We ran r2SCAN on the CsCl-type NiAl(110) / 12.1 N atoms per nm² / CsCl-type NiAl(110) junction (listed from the bottom up, close-packed rows parallel) (remark: this method missed its lab check; an idealized interface; the parted faces rebuild; it has moments that may be an artifact; a lower structure may exist) and found that its work of separation at the weakest cut is 2.40 J m⁻².
When the Σ = 25 (534) symmetric tilt boundary with a [11-2] tilt axis in fcc Al is calculated with RPBE (remark: not checked against measurements), the work of separation (W_sep) is 1.21 J m⁻².
When the fcc Ag grain boundary (Σ13, symmetric tilt, rotation axis [001], GB plane (510)) is calculated with PBEsol (remark: not checked against measurements), the work of separation (W_sep) is 1.73 J m⁻².
We ran RPBE on hcp-Ru symmetric tilt GB, GB plane (33-61), tilt axis [1-100] (remark: not checked against measurements; may depend on the cell's size) and found that its work of separation (W_sep) is 4.77 J m⁻².
We ran r2SCAN on the Σ43 (761)[-111] symmetric tilt grain boundary in fcc Ir (remark: not checked against measurements; may depend on the cell's size) and found that its work of separation (W_sep) is 4.64 J m⁻².
When the (11-22)-twin boundary in WC-prototype TaN is calculated with PBEsol (remark: not checked against measurements), the work of separation (W_sep) is 3.98 J m⁻².
We ran PBEsol on the (011)-twin boundary in MnP-prototype NiSi (remark: not checked against measurements) and found that its work of separation (W_sep) is 3.47 J m⁻².
We ran RPBE on the symmetric Σ33 [11-2] (714) tilt GB of fcc-Rh (remark: not checked against measurements; the work of separation may be too high; may not be converged) and found that its work of separation (W_sep) is 3.12 J m⁻².
We ran RPBE on the Σ = 17 [1-10](223) symmetrical tilt boundary in NaCl-type TiN (remark: not checked against measurements) and found that its work of separation (W_sep) is 2.88 J m⁻².
We ran PBEsol on the Σ13 (431)[-111] symmetric tilt grain boundary in diamond-cubic C (remark: not checked against measurements) and found that its work of separation (W_sep) is 7.74 J m⁻².
We ran RPBE on the Σ3 (55-1)/(117)[1-10] asymmetric tilt grain boundary in CsCl-type RuAl (remark: not checked against measurements) and found that its work of separation (W_sep) is 3.10 J m⁻².
We ran PBEsol on the Σ5 (001) twist grain boundary in fluorite CoSi2 (remark: not checked against measurements; may include another fault beside the boundary; a lower structure may exist) and found that its work of separation (W_sep) is 3.98 J m⁻².